Simulation summary

We ran r2SCAN on the (110) semi-Heusler copper manganese antimonide surface (MnCuSb-terminated, with MnCuSb beneath) and found that its out-of-plane displacement of outer copper atoms (positive away from the slab centre) is -0.12 Å, its out-of-plane displacement of outer antimony atoms (positive away from the slab centre) is 0.12 Å and its out-of-plane displacement of outer manganese atoms (positive away from the slab centre) is -0.16 Å. We ran r2SCAN+U on the (011) surface of Sr2Cr3O8 (space group P-1) (ending in O over O and SrCr) and found that its out-of-plane displacement of outer oxygen atoms (positive away from the slab centre) is -0.13 Å. We ran r2SCAN on the (110) surface plane of SiO<sub>2</sub> (silica) (space group I-43m, #217) (terminated by half a layer of O, with 2 Si beneath) and found that its out-of-plane displacement of outer oxygen atoms (positive away from the slab centre) is 0.14 Å. When the (001) Ba<sub>6</sub>Ge<sub>5</sub>N<sub>2</sub> surface (space group Pmmn, #59) (terminated by 2 Ba, with Ge beneath) is calculated with r2SCAN, the out-of-plane displacement of outer barium atoms (positive away from the slab centre) is -0.25 Å.